DFT results

α-cristobalite SiO2(101) slab bearing 4.9 single silanols (≡Si-OH) per square nanometer of surface, band of the symmetric C-H stretch of CH3 bonded to C (mixed with the symmetric C-H stretch of CH2 bonded to C and N; 2 modes per cell) at the reacting site after the step O-SiMe3* + SiH2(NEt2)2 → O-SiH2(NEt2)* + SiMe3(NEt2) (earlier: SiMe3(NMe2) binds at O-H and loses NMe2 as HNMe2), in-plane cell area of 1.6 nm² by r2SCAN+rVV10 (remark: the product may have lower forms) => average bond length for the stretching mode 1.093 angstrom, longitudinal Cartesian force constant between the bonded atoms 29.8 eV/Å², share of the assigned vibration in the band 77 %